First-principles data

1. AgScSSe in Cm, #8: r2SCAN unit-cell parameter a 6.685 Å, lattice parameter b 3.799 Å, lattice parameter c 6.594 Å, ρ 5.258 g/cm3, mean nearest-neighbour (NN) spacing 2.640 Å, lattice parameter β (conventional cell) 95.62 deg
2. SnSi6C7 in R3m, #160: r2SCAN unit-cell parameter a 3.148 Å, lattice parameter c 54.33 Å, ρ 3.966 g/cm3, mean nearest-neighbour (NN) spacing 1.895 Å
3. Au3PdZr2 in P4mm, #99: r2SCAN unit-cell parameter a 3.553 Å, lattice parameter c 8.707 Å, ρ 13.29 g/cm3, mean nearest-neighbour (NN) spacing 2.864 Å
4. GeSi3 in R3m, #160, (0001) plane strained biaxially by +0.8%: r2SCAN unit-cell parameter a 3.914 Å, lattice parameter c 18.96 Å, ρ 3.107 g/cm3, mean nearest-neighbour (NN) spacing 2.372 Å, minimum first-shell distance around Si 2.352 Å, largest Si–ligand distance in the first coordination shell 2.406 Å
5. argentous fluoride (AgF) in P63/mmc, #194, (0001) plane strained biaxially by +2.4%: r2SCAN unit-cell parameter a 3.230 Å, lattice parameter c 6.404 Å, ρ 7.281 g/cm3, mean nearest-neighbour (NN) spacing 2.458 Å, minimum first-shell distance around F 2.458 Å, largest F–ligand distance in the first coordination shell 2.458 Å; vs experiment: unstrained AgF (rock salt (B1), Fm-3m): density 7.076 g/cm³
6. RbBrF2 in R-3m, -0.75% biaxial strain in the (0001) plane: r2SCAN unit-cell parameter a 4.582 Å, lattice parameter c 17.75 Å, ρ 3.140 g/cm3, mean nearest-neighbour (NN) spacing 2.188 Å, minimum first-shell distance around Rb 2.821 Å, largest Rb–ligand distance in the first coordination shell 2.821 Å
7. Mg2CdHgTe4 in P3m1, +2% biaxial strain in the (0001) plane: HSE06 unit-cell parameter a 4.703 Å, lattice parameter c 14.80 Å, ρ 5.108 g/cm3, mean nearest-neighbour (NN) spacing 2.834 Å, minimum first-shell distance around Te 2.808 Å, largest Te–ligand distance in the first coordination shell 2.863 Å
8. Al4CuIr2Ru in P4mm, #99: r2SCAN unit-cell parameter a 2.981 Å, lattice parameter c 11.92 Å, ρ 10.30 g/cm3, mean nearest-neighbour (NN) spacing 2.565 Å